## amorphous SiO2 with 4.1 OH per nm², surface Si atom (bonded to H and 3 O; 1.2 Å below the adsorbate-free surface's top heavy atom) beside reacted AlHMe2 (split into C2H6Al (on O) and H (on Si)), coverage 0.69 per nm²
PBEsol ΔSCF on r2SCAN+rVV10 geometries results
remark: its lab check passed, but had no case like this; one small patch, and a learned potential made the glass; the surface is metastable, as it has a lower form; other products may be lower
Si 2p3/2 binding energy (referenced to the vacuum level of the adsorbate-free surface, calibrated to one measured line): 108.26 eV
Si 2p3/2 chemical shift referenced to the substrate's own Si 2p3/2 line: -0.33 eV

## CoSi2(111) (bare, Si-Co-Si termination), surface Si atom (bonded to 3 Co and Si, and to W of the adsorbate; level with the adsorbate-free surface's top heavy atom; one of 2 alike) beside reacted W(CO)6 (split into C5O5W (on Co and Si) and CO (on Co)), surface coverage 0.91 nm⁻²
PBEsol ΔSCF on r2SCAN+rVV10 geometries results
remark: its lab check passed, but had no case like this; other products may be lower
Si 2p3/2 core-electron binding energy (CEBE) from E_F on a scale anchored to one measured line: 99.14 eV
Si 2p3/2 chemical shift referenced to the substrate's own Si 2p3/2 line: -0.44 eV

## bare Rh(111), Si atom (in ClSi; bonded to Cl, and to 3 Rh of the surface) of reacted SiH3Cl (split into ClSi (on Rh) and 3 × H (on Rh)), coverage 1.01 per nm²
PBEsol ΔSCF on r2SCAN+rVV10 geometries results
remark: its lab check passed, but had no case like this; other products may be lower
Si 2p3/2 core-electron binding energy (CEBE) from E_F on a scale anchored to one measured line: 99.83 eV

## bare monoclinic HfO2(-111), Si atom (in C6H16NSi; bonded to 2 H and N, and to O of the surface) of reacted SiH3(NiPr2) (split into C6H16NSi (on O) and H (on Hf)), coverage 0.76 per nm²
HSE06 ΔSCF on r2SCAN+rVV10 geometries results
remark: its lab check passed, but had no case like this; other products may be lower
Si 2p3/2 binding energy (referenced to the vacuum level of the adsorbate-free surface, calibrated to one measured line): 106.70 eV

## bare (010) surface of NiSi (space group Pnma, b < a and b < c), surface Si atom (bonded to 4 Ni and Si, and to Cl of the adsorbate; level with the adsorbate-free surface's top heavy atom) beside intact adsorbed AlCl3, surface coverage 0.89 nm⁻²
r2SCAN ΔSCF on r2SCAN+rVV10 geometries results
remark: its lab check passed, but had no case like this; the thin slab distorts; the surface is metastable, as it has a lower form
Si 2p3/2 core-electron binding energy (CEBE) from E_F on a scale anchored to one measured line: 99.94 eV
Si 2p3/2 chemical shift referenced to the substrate's own Si 2p3/2 line: 0.37 eV
Si 2p3/2 initial-state shift vs. the substrate line: 0.33 eV
final-state (screening) contribution to the Si 2p3/2 binding energy shift from the substrate line: 0.04 eV

## bare Ir(111), Si atom (in Cl2Si; bonded to 2 Cl, and to 3 Ir of the surface) of reacted Si2Cl6 (split into Cl2Si (on Ir), Cl3Si (on Ir) and Cl (on Ir)), coverage 0.98 per nm²
RPBE ΔSCF on r2SCAN+rVV10 geometries results
remark: its lab check passed, but had no case like this; other products may be lower
Si 2p3/2 core-electron binding energy (CEBE) from E_F on a scale anchored to one measured line: 100.43 eV

## H-terminated Si0.5Ge0.5(100)-(2×1) (one H per dimer atom), surface Si atom (bonded to H, Si and Ge, and to Cl of the adsorbate; level with the adsorbate-free surface's top heavy atom) beside reacted GeCl4 (split into Cl3Ge (on Ge) and Cl (on Si)), surface coverage 0.82 nm⁻²
r2SCAN ΔSCF on r2SCAN+rVV10 geometries results
remark: its lab check passed, but had no case like this; one random arrangement of the alloy; other products may be lower
Si 2p3/2 binding energy (referenced to the vacuum level of the adsorbate-free surface, calibrated to one measured line): 105.00 eV
Si 2p3/2 chemical shift referenced to the substrate's own Si 2p3/2 line: 1.04 eV
Si 2p3/2 initial-state shift vs. the substrate line: 0.55 eV
final-state (screening) contribution to the Si 2p3/2 binding energy shift from the substrate line: 0.49 eV

## bare Si(100), with buckled dimers (p(2×2)), surface Si atom (bonded to 3 Si, and to O of the adsorbate; 0.5 Å below the adsorbate-free surface's top heavy atom) beside intact adsorbed H2O2, coverage 0.85 per nm²
HSE06 ΔSCF on r2SCAN+rVV10 geometries results
remark: at best metastable, as a reacted form is lower
Si 2p3/2 binding energy (referenced to the vacuum level of the adsorbate-free surface, calibrated to one measured line): 105.28 eV
Si 2p3/2 chemical shift referenced to the substrate's own Si 2p3/2 line: 0.99 eV

## bare Mo(110) slab, Si atom (in H6NSi3; bonded to 2 H and N, and to 2 Mo of the surface; one of 3 alike) of reacted trisilylamine (split into H7NSi3 (on Mo) and 2 × H (on Mo)), surface coverage 0.89 nm⁻²
r2SCAN ΔSCF on r2SCAN+rVV10 geometries results
remark: its lab check passed, but had no case like this; other products may be lower
Si 2p3/2 core-electron binding energy (CEBE) from E_F on a scale anchored to one measured line: 100.07 eV

## Ru(0001), with a quarter layer of O in hcp hollows (2×2), Si atom (bonded to 3 H and N; Si-N 1.74 Å; one of 2 alike) of intact adsorbed trisilylamine, coverage 0.99 per nm²
r2SCAN ΔSCF on r2SCAN+rVV10 geometries results
remark: its lab check passed, but had no case like this; at best metastable, as a reacted form is lower
Si 2p3/2 core-electron binding energy (CEBE) from E_F on a scale anchored to one measured line: 101.13 eV

## clean NiAl(110), Si atom (bonded to H and 3 C) of intact adsorbed SiHMe3, surface coverage 1.08 nm⁻²
r2SCAN ΔSCF on r2SCAN+rVV10 geometries results
remark: its lab check passed, but had no case like this
Si 2p3/2 core-electron binding energy (CEBE) from E_F on a scale anchored to one measured line: 100.18 eV

## Si3N4 (amorphous, 4.3 NH2 + 4.3 NH per nm²), surface Si atom (bonded to 3 N, and to N of the adsorbate; 1.4 Å below the adsorbate-free surface's top heavy atom) beside intact adsorbed BuNH2, surface coverage 0.86 nm⁻²
r2SCAN ΔSCF on r2SCAN+rVV10 geometries results
remark: its lab check passed, but had no case like this; one small patch, and a learned potential made the glass; the surface is metastable, as it has a lower form; a bond of the surface opens
Si 2p3/2 binding energy (referenced to the vacuum level of the adsorbate-free surface, calibrated to one measured line): 106.35 eV
Si 2p3/2 chemical shift referenced to the substrate's own Si 2p3/2 line: 1.11 eV
Si 2p3/2 initial-state shift vs. the substrate line: 0.85 eV
final-state (screening) contribution to the Si 2p3/2 binding energy shift from the substrate line: 0.26 eV

## clean (001)-oriented C54 TiSi2 surface, Si atom (in C3H9Si; bonded to 3 C, and to Si of the surface) of reacted SiHMe3 (split into C3H9Si (on Si and Ti) and H (on Si and Ti)), surface coverage 0.64 nm⁻²
RPBE ΔSCF on r2SCAN+rVV10 geometries results
remark: its lab check passed, but had no case like this; the thin slab distorts; the surface is metastable, as it has a lower form; other products may be lower
Si 2p3/2 core-electron binding energy (CEBE) from E_F on a scale anchored to one measured line: 100.17 eV
Si 2p3/2 chemical shift referenced to the substrate's own Si 2p3/2 line: 1.09 eV

## bare W(110) slab, Si atom (in ClSi; bonded to Cl, and to 4 W of the surface) of reacted SiCl4 (split into ClSi (on W) and 3 × Cl (on W)), surface coverage 0.88 nm⁻²
PBEsol ΔSCF on r2SCAN+rVV10 geometries results
remark: its lab check passed, but had no case like this; other products may be lower
Si 2p3/2 core-electron binding energy (CEBE) from E_F on a scale anchored to one measured line: 99.53 eV

## gaseous (diisopropylamino)silane (SiH3(NiPr2)), Si atom (bonded to 3 H and N), in the isolated-molecule limit
PBEsol ΔSCF on r2SCAN+rVV10 geometries results
Si 2p3/2 core ionization energy (vacuum-level reference, calibrated using one measured peak): 106.38 eV
ΔBE(Si 2p3/2) vs. gas-phase SiH4 (reference Si bonded to 4 H): -0.72 eV

## clean MgO(100), Si atom (in C3H9Si; bonded to 3 C, and to O of the surface) of reacted SiMe3Cl (split into C3H9Si (on O) and Cl (on Mg)), surface coverage 0.71 nm⁻²
HSE06 ΔSCF on r2SCAN+rVV10 geometries results
remark: its lab check passed, but had no case like this; other products may be lower
Si 2p3/2 binding energy (referenced to the vacuum level of the adsorbate-free surface, calibrated to one measured line): 105.52 eV

## bare alpha-Al2O3 (0001), Si atom (in Cl2HSi; bonded to H and 2 Cl, and to O of the surface) of reacted SiHCl3 (split into Cl2HSi (on Al and O) and Cl (on Al)), surface coverage 0.73 nm⁻²
HSE06 ΔSCF on r2SCAN+rVV10 geometries results
remark: its lab check passed, but had no case like this; other products may be lower
Si 2p3/2 binding energy (referenced to the vacuum level of the adsorbate-free surface, calibrated to one measured line): 108.56 eV

## amorphous InGaZnO4 with 6.9 OH per nm², Si atom (in Cl4HOSi2; bonded to O, Cl and Si, and to O of the surface) of the adsorbed product of the step O-Si(SiCl3)Cl2* + H2O → O-Si(SiCl3)Cl(OH)* + HCl (earlier: Si2Cl6 binds at O-H and loses Cl as HCl; SiCl3 = trichlorosilyl), coverage 0.86 per nm²
PBEsol ΔSCF on r2SCAN+rVV10 geometries results
remark: its lab check passed, but had no case like this; one small patch, and a learned potential made the glass; the surface is metastable, as it has a lower form; the product may have lower forms
Si 2p3/2 binding energy (referenced to the vacuum level of the adsorbate-free surface, calibrated to one measured line): 106.57 eV

## gaseous methoxytrimethylsilane (SiMe3(OMe)), Si atom (bonded to O and 3 C), in the isolated-molecule limit
r2SCAN ΔSCF on r2SCAN+rVV10 geometries results
Si 2p3/2 core ionization energy (vacuum-level reference, calibrated using one measured peak): 106.32 eV
ΔBE(Si 2p3/2) vs. gas-phase SiH4 (reference Si bonded to 4 H): -0.78 eV
initial-state term of ΔE_B(Si 2p3/2) relative to Si attached to 4 H in SiH4 gas: -0.34 eV
final-state effect on the Si 2p3/2 core-electron binding energy shift from Si bonded to 4 H in gaseous SiH4: -0.44 eV

## clean RuAl(110), Si atom (in ClSi; bonded to Cl, and to 2 Ru of the surface) of reacted Si2Cl6 (split into Cl3Si2 (on Ru) and 3 × Cl (on Al and Ru)), surface coverage 1.00 nm⁻²
RPBE ΔSCF on r2SCAN+rVV10 geometries results
remark: its lab check passed, but had no case like this; other products may be lower
Si 2p3/2 core-electron binding energy (CEBE) from E_F on a scale anchored to one measured line: 100.17 eV